{"compound": "4H-silicon carbide", "system": "ruthenium atom occupying a silicon lattice site, 4H, Si h-site, charge state 0, defect density 1e20 cm-3, isotropic average", "method": "r2SCAN + T-matrix and Boltzmann transport", "remark": "this method missed its lab check", "κL (300 K, defect mass perturbation only) [W/(m·K)]": 184, "phonon thermal conductivity at room temperature with defect-induced force-constant changes but no mass difference [W/(m·K)]": 298}